DFT results

cesium chromium thorium oxide (CsCr2ThO8) [#2] | r2SCAN+U | Cs 5p orbital occupancy per atom: 6.0 | centroid of the occupied Cs 5p PDOS (E_VBM = 0): -7.84 eV | Cr 3d orbital occupancy per atom: 3.9 | centroid of the occupied Cr 3d PDOS (E_VBM = 0): -5.40 eV | Th 6d orbital occupancy per atom: 1.3 | centroid of the occupied Th 6d PDOS (E_VBM = 0): -4.76 eV
Cs4NaCr3Br12 [Im-3m] | r2SCAN+U+rVV10 | formation energy: -1.54 eV atom⁻¹
lanthanum magnesium iridium phosphide (La2MgIr3P4) [#115], iridium-193 Mössbauer spectra | r2SCAN | mean IS (vs. metallic Ir): 0.03 mm/s
barium vanadium sulfide (Ba3V4S13) [#15] | HSE06 | calculated Eg^dir: 1.94 eV | calculated band gap including spin-orbit coupling: 1.90 eV
lithium magnesium uranium sulfide (Li3Mg2US6) [#12] | r2SCAN | largest on-site spin moment (sphere-integrated): 1.19 μB
FeC4O4Br2 [#5] | r2SCAN+U+rVV10 | calculated Eg^dir: 2.87 eV
SrZrN2 [I41/amd] | r2SCAN shifted to the HSE06 gap | n∞: 3.16 | electronic dielectric constant: 9.98 | real refractive index (589 nm): 3.01 | long-wavelength refractive-index anisotropy: 0.429 | birefringence at 589 nm: 0.380 | photon energy at which the direct absorption coefficient reaches 1 μm⁻¹: 0.77 eV
CsSr2Cr2F11 [I4/mmm] | r2SCAN+U | magnetic moment per atom: 0.00 μ_B/atom
ScZrNi4In2 [P-6m2] | r2SCAN | shortest Ni–Ni distance: 2.49 Å | nearest-neighbour bond length d(Ni–In): 2.57 Å | nearest-neighbour bond length d(Zr–Ni): 2.69 Å | nearest-neighbour bond length d(Sc–Ni): 2.73 Å
scandium plutonium chloride (ScPu2Cl6) [#12] | r2SCAN+rVV10 | local magnetic moment on Sc: 0.39 μB | local magnetic moment on Pu: 5.22 μB
Y4SiTeS2 [#10] | r2SCAN | formation energy: -1.76 eV atom⁻¹
Ca2Co2B2P4O16(OH)2·4H2O [P-1] | r2SCAN+U shifted to the HSE06 gap | n∞: 1.60 | electronic dielectric constant: 2.56 | real refractive index (589 nm): 1.61 | long-wavelength refractive-index anisotropy: 0.032 | birefringence at 589 nm: 0.033 | constringence: 76